Calculated properties

LaAu (space group Cmcm), (110) surface, ending in La over Au
functional: r2SCAN meta-GGA
surface energy σ: 1.02 J/m2

Ti2MoC3 (titanium molybdenum carbide) (space group Pnma, #62), (010) surface plane, outermost layer Ti2MoC3, subsurface Ti2MoC3
functional: r2SCAN meta-GGA
surface energy σ: 1.44 J/m2

rhombohedral silver bismuth diselenide(10-14) surface (space group R-3m, #166), outermost layer AgBiSe2, subsurface AgBiSe2
functional: r2SCAN meta-GGA
surface energy σ: 0.31 J/m2

Ba6Bi3O (barium bismuth oxide) (space group Cmc21, #36), (010) surface plane, outermost layer 2 Ba, subsurface Ba and 2 Bi
functional: r2SCAN+rVV10
surface energy σ: 0.59 J/m2

BaRh2Ge2 (barium rhodium germanide) (space group I4/mmm, #139), (001) surface plane, outermost layer half a plane of Ba, subsurface Ge
functional: r2SCAN meta-GGA
surface energy σ: 0.78 J/m2

Nb-Ru-Pt-Sn compound Nb2RuPtSn2 (space group I-42d, #122), (101) surface plane, outermost layer half a plane of NbSn, subsurface Pt, NbSn and Ru
functional: r2SCAN meta-GGA
surface energy σ: 2.24 J/m2

Co-Al compound Co5Al6 (space group Immm, #71), (100) surface plane, outermost layer Co5Al6, subsurface Co5Al6
functional: r2SCAN meta-GGA
surface energy σ: 2.18 J/m2

La2NiAgZn (space group P21/m), (10-1) surface, ending in La over Ag
functional: r2SCAN meta-GGA
surface energy σ: 0.74 J/m2

BaReH9 (space group P63/mmc), (11-24) surface, ending in half a plane of H over H, half a plane of H, half a plane of H and BaReH
functional: r2SCAN meta-GGA
surface energy σ: 0.37 J/m2

BaTe2 (space group I4/mcm), (110) surface, ending in half a plane of Te over Te
functional: r2SCAN+rVV10
surface energy σ: 0.61 J/m2

La-Mg-Rh compound LaMgRh (space group Pnma, #62), (001) surface plane, outermost layer LaMgRh, subsurface Mg
functional: r2SCAN meta-GGA
surface energy σ: 0.98 J/m2

AgInGa4Te8 (silver indium gallium telluride) (space group C2, #5), (100) surface plane, outermost layer Te (out of GaTe2), subsurface GaTe (out of GaTe2) and Te
functional: r2SCAN+rVV10
surface energy σ: 0.44 J/m2

La-Mg-Pd compound LaMg4Pd (space group Pmma, #51), (001) surface plane, outermost layer La, subsurface 2 Mg
functional: r2SCAN meta-GGA
surface energy σ: 0.96 J/m2

Sc-Pd-Ga compound ScPdGa (space group Pnma, #62), (100) surface plane, outermost layer Sc, subsurface Ga
functional: r2SCAN meta-GGA
surface energy σ: 1.48 J/m2

Zr-Pt-Al compound ZrPt3Al2 (space group P63/mmc, #194), (10-14) surface plane, outermost layer Pt, subsurface Al and Pt
functional: r2SCAN meta-GGA
surface energy σ: 1.86 J/m2

Rb3W2Cl9 (rubidium tungsten chloride) (space group P63/mmc, #194), (0001) surface plane, outermost layer Rb, subsurface 3 Cl
functional: r2SCAN+U+rVV10
surface energy σ: 0.20 J/m2

Mn3Al2B2 (manganese aluminum boride) (space group Cmmm, #65), (001) surface plane, outermost layer half a plane of Mn, subsurface Al2B2
functional: r2SCAN meta-GGA
surface energy σ: 2.08 J/m2

MnTaO4 (space group P2/c), (010) surface, ending in 2 O over Mn
functional: r2SCAN+U
surface energy σ: 0.82 J/m2

BiIn2GaS6 (space group P21/m), (10-1) surface, ending in S (out of InS) over In (out of InS) and S
functional: r2SCAN+rVV10
surface energy σ: 0.44 J/m2

double perovskite Ca2CoWO6(10-1) surface, outermost layer O, subsurface O
functional: r2SCAN+U
surface energy σ: 1.17 J/m2

GdZnIn (space group P63/mmc), (0001) surface, ending in half a plane of Gd over ZnIn
functional: r2SCAN meta-GGA
surface energy σ: 1.16 J/m2

Ti2CN(0001) surface (space group R-3m, #166), outermost layer half a plane of N, subsurface Ti
functional: r2SCAN meta-GGA
surface energy σ: 3.25 J/m2

Nd3TaO7 (neodymium tantalum oxide) (space group C2221, #20), (011) surface plane, outermost layer O, subsurface O, O and 2 O
functional: r2SCAN meta-GGA
surface energy σ: 0.95 J/m2

Sb4(P2Se6)3(001) surface (space group P21/c, #14), outermost layer Se, subsurface Se
functional: r2SCAN+rVV10
surface energy σ: 0.24 J/m2

ZrO2 (space group Pca21), (110) surface, ending in 2 O over O
functional: r2SCAN meta-GGA
surface energy σ: 1.66 J/m2
measured: ZrO2 (monoclinic, P21/c): mean surface energy 3.4 J/m² (surface enthalpy, anhydrous surface, averaged over facets, calorimetry on nanoparticles)

BaSm2CoO5 (barium samarium cobalt oxide) (space group Immm, #71), (100) surface plane, outermost layer BaSm2CoO5, subsurface BaSm2CoO5
functional: r2SCAN+U
surface energy σ: 1.32 J/m2

SrB2S4(001) surface (space group P21/c, #14), outermost layer Sr, subsurface BS
functional: r2SCAN meta-GGA
surface energy σ: 0.40 J/m2

PuTcB4 (plutonium technetium boride) (space group Pbam, #55), (100) surface plane, outermost layer B (out of PuTcB2), subsurface B, PuTcB (out of PuTcB2) and B
functional: r2SCAN meta-GGA
surface energy σ: 2.76 J/m2

NaLaTiO4 (space group P4/nmm), (100) surface, ending in NaLaTiO4 over NaLaTiO4
functional: r2SCAN meta-GGA
surface energy σ: 0.97 J/m2

YAgSe2 (yttrium silver selenide) (space group P-421m, #113), (001) surface plane, outermost layer 2 Se, subsurface Y
functional: r2SCAN meta-GGA
surface energy σ: 0.51 J/m2

La-Pd-Al compound LaPdAl2 (space group Cmcm, #63), (100) surface plane, outermost layer LaPdAl2, subsurface LaPdAl2
functional: r2SCAN meta-GGA
surface energy σ: 1.42 J/m2

Ba-Bi compound BaBi3 (space group Pm-3m, #221), (110) surface plane, outermost layer half a plane of Bi, subsurface BaBi
functional: r2SCAN+rVV10
surface energy σ: 0.49 J/m2